Calculated properties

Ni4Ag3In3 (space group P2/m) was studied in r2SCAN, where its B_0 equals 111 GPa.
Li4MnVP3O12 (space group P1) was studied in r2SCAN, where its B_0 equals 89 GPa.
Within HSE06, Zr2WNb2C5 (space group R-3m) is found to have a mean atomic volume of 11 Å^3/atom.
MnCoNi4 (space group Pmmm) was studied in r2SCAN (remark: doubtful), where its mean atomic volume equals 11 Å^3/atom.